DFT results

crystal, symmetry, system, experimental value, theory, valence band maximum below the vacuum level [eV]
(11-20)-oriented GePb3C3Sn surface, "P3m1, no. 156", 7.9 Å film, -, GGA-PBEsol, 4.77
(110)-oriented AlAs surface, -, 10.0 Å film, AlAs (F-43m): ionisation energy 6 eV, r2SCAN meta-GGA, 5.63